{"formula": "MgB2C2", "sg": "Pnnm", "case": "(001) facet, t_film = 8.3 Å", "xc": "DFT-HSE06", "calculated direct band gap [eV]": 2.172}
{"formula": "Zn3Mg2SSe4", "sg": "R3m", "xc": "DFT (LDA)", "calculated direct band gap [eV]": 1.588}
{"formula": "Ba2ZnBi2", "sg": "Cmc21", "case": "(100) surface, 7.3 Å film", "xc": "DFT-HSE06", "calculated direct band gap [eV]": 0.878}
{"formula": "Al5P2As3", "sg": "C2", "case": "(100) facet, t_film = 17.7 Å", "xc": "BEEF-vdW", "calculated direct band gap [eV]": 0.787}
{"formula": "PbFrCO3F", "sg": "P-6m2", "case": "(11-20) facet, t_film = 5.4 Å", "xc": "DFT-HSE06", "calculated direct band gap [eV]": 4.854}
{"formula": "LiKS", "sg": "P6_3/mmc", "case": "(11-20) facet, t_film = 10.4 Å", "xc": "DFT-r2SCAN", "calculated direct band gap [eV]": 2.903}
{"formula": "SnGeSe2", "sg": "P2_1/m", "case": "2D sheet, layer number N = 1", "xc": "DFT-r2SCAN", "calculated direct band gap [eV]": 1.592}
{"formula": "LaLi2NaP2", "sg": "P-3m1", "case": "(11-20) facet, t_film = 8.6 Å", "xc": "HSE12", "calculated direct band gap [eV]": 1.979}
{"formula": "In2SrP2", "sg": "R-3m", "case": "(11-20) facet, t_film = 4.1 Å", "xc": "DFT-HSE06", "calculated direct band gap [eV]": 1.666}
{"formula": "AlIn4AsSb4", "sg": "Imm2", "xc": "DFT-HSE06", "calculated direct band gap [eV]": 0.502}
{"formula": "ZnAs2", "sg": "P21/c", "case": "(001) surface, 7.8 Å film", "measured": "bulk ZnAs2 (P21/c): band gap = 0.92 eV", "xc": "HSE12", "calculated direct band gap [eV]": 1.624}
{"formula": "TiZr3S8", "sg": "R-3m", "case": "2D sheet, layer number N = 1", "xc": "evGW0@r²SCAN", "calculated direct band gap [eV]": 2.523}